{"compound": "quartz (silica)", "space_group": "P3₂21, trigonal", "system": "Sn incorporated on the Si sublattice adjacent to C incorporated on the O sublattice (SnSi–CO), charge -1, spin 1/2, about C1 symmetry, nucleus: O with 1 Si at 1.58 Å and 1 Sn at 1.96 Å, 3.31 Å from the atom with the most spin", "method": "DD-PBE0 on HSE06 geometries", "isotropic part of the ¹⁷O hyperfine tensor [MHz]": -9.05, "anisotropic ¹⁷O hyperfine coupling constant b (A∥ = a + 2b) [MHz]": -1.91, "¹⁷O C_Q [MHz]": -4.87, "net spin within the atom's Voronoi cell [electrons]": 0.012}